Computed values

When the (101̄0) surface of TaAs (tantalum arsenide) [P6₃/mmc, #194] (thickness t = 11.6 Å) is calculated with SOGGA (remark: doubtful: it includes the strain energy of another functional's geometry), the surface energy σ is 1.88 J m-2.